Calculated properties

Compound & Space group & System & Theory & Remark & Result \\
\hline
ordered Sb2SeS0.5Te1.5 & Cm, no. 8 & +1.5% biaxial strain in the (010) plane & PBEsol & - & unit-cell parameter a 18.59 Å; lattice constant b 4.140 Å; c 7.525 Å; density 6.142 g/cm^3; mean nearest-neighbour distance 2.744 Å; smallest first-neighbour distance of sulfur 2.600 Å \\
CoPt2NiSi4 & Pm, no. 6 & +1.5% biaxial strain in the (001) plane & MACE-MPA-0 (machine-learned potential) & - & strain energy per atom 4.719 meV/atom; mean in-plane stress σ∥ (positive = tensile) 3.635 GPa \\
Hf2SnGeO8 & Cmmm & -0.75% biaxial strain in the (010) plane & PBEsol & - & volume per atom 11.4 Å3/atom \\
MgZnHF3 & Cmcm & - & optB88-vdW & - & computed electronic band gap 5.22 eV \\
rock-salt LaSe & Fm-3m & - & r²SCAN & - & D(E) averaged from about 0.2 eV below to about 0.2 eV above EF 0.600 states/eV per atom; ⟨vF⟩ 6.908 10⁵ m/s; Voigt–Reuss–Hill shear modulus 34.18 GPa; E_Hill 88.93 GPa; elastic constant C11 179.5 GPa; elastic constant C12 21.99 GPa \\
InGaAlP3 & Imm2, no. 44 & +3% biaxial strain in the (001) plane & PBEsol & doubtful & total (electronic + ionic) dielectric constant 13.0 \\
ZrMn2 & P6_3/mmc, no. 194 & on the lattice of TiMn2 & PBEsol & - & mean nearest-neighbour distance 2.455 Å; mean Zr-site bond distance (CN = 16) 2.779 Å \\
ordered Hf0.25Zr0.75O2 & P-42m, no. 111 & - & PBE & - & CBM effective mass 0.81 m_0 \\
ordered Sn0.5Si0.5O2 & Pmma, no. 51 & - & PET-OMAD-S (machine-learned potential) & - & volume per atom 22.2 Å3/atom \\
SnPb4C3Ge2 & P3m1 & - & r²SCAN & - & D(E) averaged from about 0.2 eV below to about 0.2 eV above EF 0.382 states/eV per atom \\
ordered In0.5Ga0.5Se & P-3m1, no. 164 & - & PBE+D3(BJ) & - & formation enthalpy -0.49 eV atom⁻¹ \\
CoZnTe2 & P-4m2, no. 115 & -1.5% biaxial strain in the (001) plane & B3LYP & - & maximum site-projected spin moment 2.225 μ_B \\